DFT results

Calculations on a (112̄0) slab of trigonal Rh₂SrO₆ (space group P3̄1m) (5.2 Å thick film) with HSE06 (remark: doubtful: this k-mesh is coarse for a metal) yield a conduction band minimum below the vacuum level of 4.69 eV.
Calculations on triclinic SnAg₂BaTe₂SSe (space group P1) with PBEsol yield a calculated energy band gap of 0.30 eV.
With rVV10, we obtain for Cl on the Se site (next to 3 Zr) in trigonal PtZrSe₂Te₂ (space group P3m1) (site fraction 1/8) a density of states N(E) averaged over approximately E_F ± 0.4 eV of 0.341 states/eV per atom.
With r2SCAN+SOC, we obtain for monoclinic AlInPSb (space group P2₁/m) a density of states N(E) averaged over approximately E_F ± 0.2 eV of 0.297 states/eV per atom.
With PBEsol, we obtain for a substitutional Sb atom (14-fold site) in A15 Cr (site fraction 1/32) a density of states N(E) averaged over approximately E_F ± 0.4 eV of 0.861 states/eV per atom.
Calculations on Ga on the Pb site in rhombohedral PbB₂ZrO₆ (space group R3̄) (site fraction 1/7) with SevenNet-0 (machine-learned potential) yield a substitution energy E_sub of 1.34 eV.
With PBEsol, we obtain for a (112̄0) slab of hexagonal ZnIrLa (space group P6̄m2) (6.5 Å thick film) an E_surf of 1.30 J/m².
Calculations on a (101̄0) slab of trigonal RuCrMo₂N₄ (space group P3̄m1) (12.2 Å thick film) with PBEsol+DMFT yield a largest persistent d-electron local moment in the paramagnet of 1.415 μ_B, a largest instantaneous d-electron local moment of 2.291 μ_B and a quasiparticle mass enhancement of 1.815.
With PBEsol, we obtain for a (001) slab of cubic SnO₂ (space group Fd3̄m) (9.0 Å thick film) a conduction band minimum below the vacuum level of 5.22 eV. As measured, SnO2 (P42/mnm) has an electron affinity of 4.8 eV.
With r2SCAN, we obtain for neutral Cu in an interstitial position in monoclinic MnScF₅ (space group C2/c) (28-atom cell, μ_i = μ_i(pure element)) a formation energy of 2.88 eV.
With DD-RSH-CAM, we obtain for Rb6HgS4 (space group P63mc) a calculated width of the largest electronic gap close to E_F of 3.612 eV and a calculated energy separation between the highest filled and lowest empty states of 3.612 eV.
With PBEsol, we obtain for a neutral Al vacancy (site 1 of 2) in GaAl3N4 (space group I-42m) (40-atom cell) a cell spin magnetic moment of 3 μ_B and a maximum site-projected spin moment of 0.481 μ_B.
Calculations on a neutral native Bi interstitial in trigonal Bi₂PtSc₆ (space group P31m) (27-atom cell, μ_i = μ_i(pure element)) with r2SCAN yield a formation energy of 1.19 eV.
With rMS-RPBEl, we obtain for O on the B site in CrB-type NiB (with 12.5% oxygen) a density of states N(E) averaged over approximately E_F ± 0.4 eV of 0.376 states/eV per atom.
With vdW-DF3-opt2, we obtain for In on the Hg site (site 3 of 3) in triclinic Zn₂Hg₃Cd₂Te₇ (space group P1) (site fraction 1/6) a calculated energy separation between the highest filled and lowest empty states of 0.000 eV.
Calculations on monoclinic CoFe₃B₄ (space group Cm) with LDA (remark: doubtful: it includes the strain energy of another functional's geometry) yield a ΔH_f of -0.49 eV atom⁻¹.
Calculations on the (10-11) surface of VNi6Ge6 (space group P6/mmm) (11.3 Å film) with PBEsol yield a density of states N(E) averaged over approximately E_F ± 0.2 eV of 0.773 states/eV per atom, a spin polarization near E_F of -7.87 % and a maximum site-projected spin moment of 1.593 μ_B.
Calculations on the neutral Zn vacancy in monoclinic ZnSn₂MgO₄ (space group Pm) (32-atom cell, μ_i = μ_i(pure element)) with MACE-MPA-0+D3(BJ) (machine-learned potential) yield a formation energy of 0.82 eV.
With HSE06@PBE, we obtain for monoclinic GeSiO₄ (space group Pc) a calculated energy band gap of 6.35 eV.
With optPBE-vdW, we obtain for hexagonal TiLa₃Sb₅ (space group P6₃/mcm) a density of states N(E) averaged over approximately E_F ± 0.4 eV of 0.393 states/eV per atom.
With PBEsol, we obtain for monoclinic Ni₄Co (space group C2/m) a density of states N(E) averaged over approximately E_F ± 0.4 eV of 1.357 states/eV per atom, a spin polarization near E_F of -64.43 % and a maximum site-projected spin moment of 1.656 μ_B.
With r2SCAN, we obtain for the (100) surface of Pb4CdTe5 (space group C2/m) (11.6 Å film) an ionization potential (IP) of 4.62 eV.
Calculations on a (110) slab of orthorhombic CoMgAs (space group Pnma) (6.7 Å thick film) with PBEsol yield a workfunction of 4.08 eV.
Calculations on In on the Ga site (site 5 of 7) in rhombohedral Ga₇P₃As₃Sb (space group R3m) (site fraction 1/21) with MACE-MPA-0 (machine-learned potential) yield a substitution energy E_sub of 0.27 eV.